First-principles data

GGA-PBEsol run on trigonal Cu1 S1 Sc1 Se1 [P3m1, No. 156] (remark: doubtful) finished: ⟨ε_∞⟩ = 12.20, isotropic average of the lattice thermal conductivity tensor at room temperature = 2.856 W m⁻¹ K⁻¹, κ_lat ⊥ c at room temperature = 3.109 W m⁻¹ K⁻¹, κ_L along the c axis at room temperature = 2.350 W m⁻¹ K⁻¹, isotropic average of the lattice thermal conductivity tensor at room temperature in the absence of isotopic disorder = 2.872 W m⁻¹ K⁻¹, n_avg (long-wavelength limit, mean over directions) = 3.493
AK13 run on trigonal cesium iridium sulfide CsIrS2 [P-3m1, No. 164] finished: ⟨ε_∞⟩ = 7.248, n_avg (long-wavelength limit, mean over directions) = 2.692
GGA-PBEsol run on PbTi2SnO6 [Amm2], +2.4% biaxial strain in the (001) plane (remark: doubtful) finished: ⟨ε_∞⟩ = 7.154, n_avg (long-wavelength limit, mean over directions) = 2.675
r2SCAN+D3(BJ)-ATM run on BaSrMgB2S6 [Cm], -2% biaxial strain in the (100) plane finished: ⟨ε_∞⟩ = 4.747, n_avg (long-wavelength limit, mean over directions) = 2.179
r2SCAN+D3(BJ)-ATM run on tetragonal silver cadmium aluminum telluride AgCd2AlTe4 [I-42m, No. 121], pressure: 3 GPa finished: ⟨ε_∞⟩ = 7.512, n_avg (long-wavelength limit, mean over directions) = 2.741
GGA-PBEsol run on monoclinic Ba1 C2 N2 S2 [C2/c, No. 15] finished: ⟨ε_∞⟩ = 3.440, n_avg (long-wavelength limit, mean over directions) = 1.855
GGA-PBEsol run on monoclinic Li2 S1 Se1 Te2 Tl2 [C2, No. 5] (remark: doubtful) finished: ⟨ε_∞⟩ = 9.801, n_avg (long-wavelength limit, mean over directions) = 3.131
r²SCAN run on rhombohedral cesium copper arsenide Cs5CuAs2 [R-3m, No. 166] finished: ⟨ε_∞⟩ = 6.500, n_avg (long-wavelength limit, mean over directions) = 2.549
GGA-PBEsol run on orthorhombic Al1 As1 In3 P3 [Amm2, No. 38] (remark: doubtful) finished: ⟨ε_∞⟩ = 10.93, n_avg (long-wavelength limit, mean over directions) = 3.306
r²SCAN run on CdHgS2 [C2] (remark: doubtful) finished: ⟨ε_∞⟩ = 7.733, n_avg (long-wavelength limit, mean over directions) = 2.781
GGA-PBEsol run on CsIrTe2 [R-3m], +2.25% uniaxial strain along [0001], other dimensions held (remark: doubtful) finished: ⟨ε_∞⟩ = 13.31, n_avg (long-wavelength limit, mean over directions) = 3.648
HLE16 run on trigonal B2 Ga1 P3 [P3m1, No. 156] finished: ⟨ε_∞⟩ = 8.804, n_avg (long-wavelength limit, mean over directions) = 2.967
r²SCAN run on orthorhombic Ba2 S2 Se1 [Cmc21, No. 36] finished: ⟨ε_∞⟩ = 5.844, n_avg (long-wavelength limit, mean over directions) = 2.417
r2SCAN+D3(BJ) run on hexagonal Br1 I2 K1 [P63/mmc, No. 194] finished: ⟨ε_∞⟩ = 3.548, n_avg (long-wavelength limit, mean over directions) = 1.884
r2SCAN+D3(BJ)-ATM run on tetragonal magnesium beryllium zinc sulfide MgBe2ZnS4 [P-42m, No. 111] finished: ⟨ε_∞⟩ = 4.781, n_avg (long-wavelength limit, mean over directions) = 2.187, refractive index difference n_e − n_o = 0.025
GGA-PBEsol run on In3BiTa4O16 [P1] finished: ⟨ε_∞⟩ = 5.533, n_avg (long-wavelength limit, mean over directions) = 2.352